Simulation summary

When Pt(MeCp)Me3 adsorbed on a free monolayer of WSe2 (molecularly adsorbed at 0.66 per nm²) is calculated with r2SCAN+rVV10, the closest nonbonded contact between adsorbate H and surface Se is 2.92 angstrom.